compound & symmetry & theory & result \\
\hline
AuCoGaNb$_{5}$ & Fmmm & r2SCAN & net magnetic moment μ 0.00 Bohr magnetons per atom \\
KLaS$_{4}$Si & P2$_{1}$/m & r2SCAN & formation enthalpy -1.70 eV atom⁻¹ \\